According to SCAN, NiP2 (nickel phosphide) (Pnnm, #58) (remark: doubtful: it includes the strain energy of another functional's geometry) has a relative energy (pyrite phase = 0) of -10.36 meV/atom.